DFT results

formula	symmetry	system	functional	remark	result
gaseous Bi(SiH3)2⁻	-	anion of: bis(silyl)bismuth	ωB97M-V//ωB97X-D3(BJ)	-	2S+1 (ground state) 1
free-standing rock-salt (Fm-3m) AlN(100) slab with 5 cation layers	-	adsorbate-free	HSE06 on r²SCAN+rVV10 geometries	this method missed its lab check; the k-mesh can miss a band edge	mean bulk-based ionization potential (IP) of the top and bottom surfaces 5.24 eV
methylated amorphous SiO2 (a model of SiOCH), with 2.8 Si-CH3 and 1.4 OH per nm²	-	reaction Ru(dmbd)(CO)3 → Ru(dmbd)(CO)2* + CO (Ru(dmbd)(CO)3 = tricarbonyl(2,3-dimethylbutadiene)ruthenium), 1.45 nm² cell	optB88-vdW//r²SCAN+rVV10	r2SCAN+rVV10 missed its lab check on barriers; one patch of a glass that a learned potential made; the slab may have a lower form	E$_{TS}$ − E$_{IS}$, with the adsorbed state as initial state (IS) 1.58 eV; ΔE$_{TS}$ (vs. separated reactants) 0.69 eV
sphalerite-type Al$_{0.83}$Sc$_{0.17}$N in which compensating vacancies account for 4.17% of the cation positions and 4.17% of the N positions	-	fully relaxed, single Al$_{38}$Sc$_8$N$_{46}$ SQS	HSE06 on r²SCAN+rVV10 geometries	not checked against measurements	total energy difference with respect to the wurtzite phase 75.0 meV per formula unit
an O vacancy near the interface of SiO2 on Si(001) under 1.5% biaxial tension	-	0.3 Å into the Si from interface 1, at a site bonded to 2 Si, Fermi level at the VBM of Si, against O2 molecules	HISS	one site in one model; not checked against measurements	formation energy (q = 0) 5.59 eV
formation of 2 OH* from H$_2$O* and O* on the Al/Ir-terminated (110) facet of IrAl	-	-	harmonic transition-state theory on r²SCAN+rVV10//rev-vdW-DF2	the same calculation in rev-vdW-DF2 missed its lab check on barriers	log10 k$_{fwd}$ (s⁻¹ per site, unit coverages) at 200 °C 9.1; log10 k$_{fwd}$ (s⁻¹ per site, unit coverages) at 300 °C 9.5; log10 k$_{fwd}$ (s⁻¹ per site, unit coverages) at 400 °C 9.8; 300 °C reverse rate constant per site at unit coverages, log10(k/s⁻¹) 7.4
atomic H adsorbed on Ir(111) precovered with 5.0 P per nm²	-	1.61 nm² cell	RPBE//rev-vdW-DF2	the same calculation in rev-vdW-DF2 missed its lab check on clean surfaces; the clean surface's cell may differ in width	coverage-induced change in adsorption energy from the clean surface (positive if weaker) 0.14 eV
Mg and Ti co-doped wurtzite AlN (8.33% and 8.33% of cation sites, respectively)	-	(0001) film, ε$_{xx}$ = ε$_{yy}$ = +2%, single SQS cell (Al$_{40}$Mg$_4$Ti$_4$N$_{48}$), single ferroelectric domain	r²SCAN+rVV10	not checked against measurements	e33 piezoelectric coefficient 2.37 C/m2; e31 piezoelectric coefficient -0.49 C/m2; e15 piezoelectric coefficient -0.14 C/m2; substrate-clamped piezoelectric coefficient (e$_{31}$,f) -1.56 C/m2
Ru_Al at the Σ3 (111)[1$\bar{1}$0] STGB in CsCl-type RhAl	-	area per solute atom of 0.61 nm²	r2SCAN meta-GGA	not checked against measurements	segregation energy at the most stable site, relative to a substitutional site in bulk RhAl (negative = favorable segregation) -0.61 eV
reaction MoH2Cp2* → MoH2(cyclo[CCHCHCHCH])(Cp)* + H* on Mo(110) precovered with 4.6 NH per nm²	-	supercell area of 1.75 nm²	harmonic transition-state theory on RPBE//rev-vdW-DF2	may be too fast, as any rise to the separated fragments isn't counted	log₁₀ of the forward rate constant k$_f$ (s⁻¹) at 200 °C 1.8; log₁₀ of the forward rate constant k$_f$ (s⁻¹) at 300 °C 3.8; log₁₀ of the forward rate constant k$_f$ (s⁻¹) at 400 °C 5.3; common logarithm of the reaction probability per surface collision from the gas phase at 300 °C, layer blocking not included -0.1
the gas-phase ion-pair formation e⁻ + SnH(NH2) → SnH⁺ + NH2⁻ + e⁻	-	-	PBE0-D3(BJ)//ωB97X-D3(BJ)	not checked against measurements	thermochemical onset at 0 K 9.92 eV
amorphous indium gallium zinc oxide with an atomic ratio of In:Ga:Zn = 3:1:2	-	In atom (bonded to 6 O at 2.06 to 2.32 Å), defect-free, melt-quenched sample 7	r2SCAN meta-GGA	such values missed their lab check, which had only other elements; a learned potential made the glass; the sign means little, as η is near 1	¹¹⁵In quadrupolar coupling constant C_Q 216 MHz; η (EFG) 0.97
amorphous In-Ga-Zn oxide (In:Ga:Zn = 5:1:3)	-	11 O atoms (those within 4 Å of the defect) at interstitial H (charge -1; as H on metal; nearest metals In at 1.9 Å, In at 2.1 Å, Ga at 2.2 Å, Zn at 3.0 Å and Zn at 3.1 Å)	r2SCAN meta-GGA	not checked against measurements; a learned potential made the glass; usually not the lowest form at this charge; without the cell's charged background, about 0.2 eV higher per unit of positive charge	initial-state contribution to the mean oxygen 1s binding-energy shift from the same atoms in the absence of the defect -0.16 eV
germanium	Fd$\bar{3}$m	ordered alloy with silicon at a site fraction x = 1/2 on the germanium sublattice, cell formula GeSi, SG F$\bar{4}$3m, charge 0, tensile axis [111], other σ$_{ij}$ = 0	DFT (PBEsol)	-	σ$_{true}$ (tension, ε = 1%) 1.61 GPa; σ$_{true}$ (tension, ε = 2.5%) 3.95 GPa; σ$_{true}$ (tension, ε = 5%) 7.56 GPa; σ$_{true}$ (tension, ε = 7.5%) 10.7 GPa; σ$_{true}$ (tension, ε = 10%) 13.2 GPa; σ$_{true}$ (tension, ε = 12.5%) 15.2 GPa
P21/c monoclinic phase of Hf$_{0.5}$Zr$_{0.5}$O$_2$ with Ni dopants at 9.38% of cation sites and charge-neutralizing O vacancies at 4.69% of sites	-	fully relaxed, single Zr$_{15}$Hf$_{14}$Ni$_3$O$_{61}$ SQS	r²SCAN+rVV10	-	ECN(Ni) 5.1; average length of bonds to Ni 2.055 Å; ECN(Hf) 6.5; average length of bonds to Hf 2.117 Å; ECN(Zr) 6.4; average length of bonds to Zr 2.124 Å
Ru(0001), with a full layer of H in fcc hollows	-	Al atom (in C4H10AlO; bonded to O and C, and to 2 Ru of the surface) of reacted AlMe2(OiPr) (split into C4H10AlO (on Ru) and CH4 (with H from the slab, with no bond to the surface)), coverage 0.99 per nm²	RPBE ΔSCF on r²SCAN+rVV10 geometries	its lab check passed, but had no case like this; its calibration, in a metal, may not carry over; other products may be lower	E$_B$(Al 2p3/2) (E$_F$ = 0, calibrated to one experimental line) 72.57 eV